| Crystal | Space group | Theory | Volume per atom [Å³ per atom] |
|---|---|---|---|
| Ta6Mo5Fe | Immm | r2SCAN | 16.3 |
| orthorhombic BaSiO3 | P212121, no. 19 | r2SCAN | 16.1 |